Simulation summary

intermetallic WPt in P4/nmm, #129; rSCAN; formation energy -0.18 eV per atom
Ge2Si5Sn in Cm, #8; HSE06; formation energy 0.17 eV per atom
Y2ScAu3O6 in C2/m; r²SCAN; formation energy -2.44 eV per atom
CdClFrI2 in P4/mmm, #123; HSE06; formation energy -1.27 eV per atom
Tl2ZnF4 in I4/mmm; rev-vdW-DF2; formation energy -2.06 eV per atom
indium bismuth sulfide (InBiS3) in C2/m, #12; optB88-vdW (remark: doubtful: it includes the strain energy of another functional's geometry); formation energy -0.53 eV per atom
intermetallic LaZr3 in P-6m2, #187; HSE06; formation energy 0.14 eV per atom
Pb2SnS3 in Pmmn; PBEsol; formation energy -0.53 eV per atom
niobium aluminum indium carbide (Nb6AlIn2C3) in Cm, #8; HSE06; formation energy -0.60 eV per atom
tantalum niobium nitride (Ta2NbN3) in P-62c, #190; WC (remark: doubtful: it includes the strain energy of another functional's geometry); formation energy -1.56 eV per atom
barium zinc copper silicide (BaZnCuSi) in R3m, #160; MS-B86bl; formation energy -0.18 eV per atom
TiCu2 in P4/nmm; LDA; formation energy -0.07 eV per atom
Be2Cd3S4Se in R3m, #160; MACE-MPA-0 (machine-learned potential); formation energy -0.64 eV per atom
indium gallium antimonide (InGaSb2) in R3m, #160; HSE06; formation energy -0.22 eV per atom
Ag2MgS4Si in I-4, #82; AM05; formation energy -0.61 eV per atom
CsAg2Br3 in Immm; PBEsol; formation energy -0.91 eV per atom
barium strontium zinc sulfide (Ba3SrZn2S6) in Cm, #8; PET-OMat-S (machine-learned potential); formation energy -1.49 eV per atom
scandium niobium boride (ScNbB2) in Amm2, #38; HSE06 (remark: doubtful: it includes the strain energy of another functional's geometry); formation energy -0.70 eV per atom
intermetallic AuIn in P6_3/mmc, #194; r²SCAN; formation energy -0.28 eV per atom [expt.: AuIn (phase not stated): formation enthalpy -10.8 kcal/mol, or -0.234 eV/atom (298.15 K)]
K2Na2SeTe in P4mm, #99; PBEsol; formation energy -1.03 eV per atom
Hf5Co in P4/mmm; BEEF-vdW; formation energy -0.09 eV per atom
TiMoPd in P4/nmm; r²SCAN; formation energy -0.44 eV per atom
strontium barium sulfide (SrBa3S4) in P4/mmm, #123; PBEsol; formation energy -2.14 eV per atom
intermetallic InGa2 in I4/mmm, #139; HSE06 (remark: doubtful: it includes the strain energy of another functional's geometry); formation energy 0.07 eV per atom
sodium magnesium thallium fluoride (NaMgTlF4) in I4mm, #107; PBEsol; formation energy -2.73 eV per atom
BiGaIn4P4 in Imm2, #44; r²SCAN; formation energy -0.27 eV per atom
intermetallic Pt4AlGa3 in Im-3m, #229; PET-OMat-S (machine-learned potential); formation energy -0.58 eV per atom
vanadium tungsten aluminum carbide (V3WAl2C2) in P3m1, #156; HSE06 (remark: doubtful: it includes the strain energy of another functional's geometry); formation energy -0.50 eV per atom
calcium tin platinum oxide (Ca2SnPtO6) in C2/m, #12; r²SCAN; formation energy -2.15 eV per atom
Cd6S5Se in Pmm2, #25; r2SCAN+D4 (remark: doubtful: it includes the strain energy of another functional's geometry); formation energy -0.81 eV per atom
S4Se6Ti2V3 in P3m1, #156; PBEsol (remark: doubtful: it includes the strain energy of another functional's geometry); formation energy -0.96 eV per atom
intermetallic Pt5Tl in Cmmm, #65; HSE06; formation energy -0.10 eV per atom